tetragonal CVZr in I-42d, no. 122 / DFT (PBEsol) / heat of formation -0.44 eV atom⁻¹
cubic F6PdSr in Fm-3m, no. 225 / hybrid DFT (HSE06) / theoretical direct band gap 4.550 eV